Simulation summary

Ta3S4 (space group C2/m, #12), +2% [100] uniaxial strain, lateral dimensions fixed; PET-OMat-S (machine-learned potential); ΔE vs. the undeformed cell: 3.798 meV/atom; longitudinal stress in uniaxial tension (+) or compression (−): 3.369 GPa
Fe4InAlB4 (space group Cmmm, #65); PBEsol (remark: not the ground state); cell volume per atom: 9.6 Å³/atom
TaW5N6 (space group Pm), +1.6% biaxial strain in the (001) plane, other dimensions held; optB88-vdW; mean density of states in a window of roughly ±0.4 eV centred on EF: 0.473 states/eV per atom
Rb2NiTe2 (space group Immm); r2SCAN+rVV10; theoretical energy band gap: 0.72 eV
CrMnSTe (space group P3m1, #156); PBE; theoretical energy band gap: 0.00 eV
IrCoCu4Al6 (space group P2/m, #10); PBE; mean density of states in a window of roughly ±0.4 eV centred on EF: 0.351 states/eV per atom
BaCaSn2O6 (space group Pm, #6); PBEsol; cell volume per atom: 13.6 Å³/atom
Cu7Ni (space group Fm-3m, #225); PET-OMat-S (machine-learned potential); E_form: 0.00 eV/atom
Y6ScInN8 (space group C2/m, #12), (001) in-plane biaxial strain of +2%, no out-of-plane cell relaxation; PBEsol; average nearest-neighbor distance: 2.398 Å; shortest Sc–neighbor distance in the first coordination shell: 2.345 Å; maximum first-shell Sc–neighbour separation r_max: 2.358 Å
Na2CrI6O18 (space group P-1, #2); PBE+U; magnetic moment per atom: 0.07 Bohr magnetons per atom
Li2TaNbS6 (space group R3, #146), -2% isotropic strain within the (0001) plane; PBE; harmonic mean of the directional hole effective masses: 0.638 m_0; ΔE vs. the undeformed cell: 4.902 meV/atom; average in-plane stress (σxx + σyy)/2 (tensile > 0): -1.975 GPa
Sn2GeSi (space group Pmm2), -0.75% biaxial strain in the (100) plane; r2SCAN; cell volume per atom: 27.5 Å³/atom
CoCu (space group Pmmn, #59), in the unit cell of PtCu; PBE; mean density of states in a window of roughly ±0.2 eV centred on EF: 1.022 states/eV per atom; spin polarization near the Fermi level: -67.77 %; maximum local spin moment: 1.805 μB
InSbTe3, sheet, +1.5% biaxial strain in its plane; PBE; WF: 5.09 eV
Sr2HfTiO6 (space group P4/mmm, #123), (110) in-plane biaxial strain of +4.5%, no out-of-plane cell relaxation; PBE; ΔE vs. the undeformed cell: 59.41 meV/atom; average in-plane stress (σxx + σyy)/2 (tensile > 0): 14.17 GPa
β-NaS (space group P63/mmc), +3% biaxial strain in the (11-20) plane; SCAN (remark: doubtful); harmonic mean of the directional hole effective masses: 1.002 m_0
TaSiC2 (space group P-4m2, #115); PET-OMat-S (machine-learned potential); elastic stiffness coefficient c44: 47.88 GPa; VRH Poisson's ratio: 0.363; aggregate compressional wave velocity VP: 5.824 km s⁻¹; aggregate shear-wave velocity VS: 2.702 km s⁻¹; Debye temperature from elastic constants: 391.5 K
GaVS4 (space group Cmmm, #65), under 12 GPa pressure; PBEsol; lattice constant a: 7.608 Å; unit-cell edge length b: 7.868 Å; lattice parameter c: 3.287 Å; density ρ: 4.201 g/cc; average nearest-neighbor distance: 2.251 Å; maximum first-shell Ga–neighbour separation r_max: 2.377 Å
Ti2Mn3O8 (space group Cmce, #64); PBE+U; magnetic moment per atom: 0.23 Bohr magnetons per atom
Sn3Ge (space group C2/c, #15), -3.6% isotropic strain within the (001) plane; GFN1-xTB (tight binding); cell volume per atom: 20.3 Å³/atom
γ-titanium monohydride (space group P4_2/mmc, #131), under 10 GPa pressure; PET-OMat-S (machine-learned potential); cell volume per atom: 9.3 Å³/atom
Ge4ScBi3Te10 (space group Pm), +1.5% biaxial strain in the (001) plane, other dimensions held; PBEsol; theoretical lowest direct band-gap energy E_dir: 0.448 eV
Ca2NiWO6 (space group Fm-3m); WC+U; magnetic moment per atom: 0.20 Bohr magnetons per atom
Pb2Sc2Se5 (space group P-3m1, #164); rev-vdW-DF2; E_form: -1.14 eV/atom
NbSiC2 (space group P6_3mc, #186); PBEsol; cell volume per atom: 12.2 Å³/atom
ReMoO5 (space group Cc, #9), +1% isotropic strain within the (100) plane; WC; theoretical energy band gap: 0.00 eV
CuInW2O8 (space group P2, #3), +2% [001] uniaxial strain, lateral dimensions fixed; PBE (remark: doubtful); electron band mass: 2.00 m_0
NaCl-type zirconium monoarsenide, +1% isotropic strain within the (001) plane; PET-OMAD-S (machine-learned potential); ΔE vs. the undeformed cell: 3.794 meV/atom; average in-plane stress (σxx + σyy)/2 (tensile > 0): 3.017 GPa
IrAg3 (space group Cmmm), at 4 GPa; optB88-vdW; mean density of states in a window of roughly ±0.2 eV centred on EF: 0.592 states/eV per atom; ⟨vF⟩: 5.519 10⁵ m/s
YTeI, 2D slab; PBEsol (remark: doubtful); CBM depth below vacuum: 4.30 eV
HfVO4 (space group Pc, #7); PBEsol; mean density of states in a window of roughly ±0.4 eV centred on EF: 0.352 states/eV per atom; spin polarization near the Fermi level: 97.43 %; maximum local spin moment: 0.987 μB
Ca3Ga (space group Fm-3m, #225), under 6 GPa pressure; r2SCAN+D4; cell volume per atom: 25.3 Å³/atom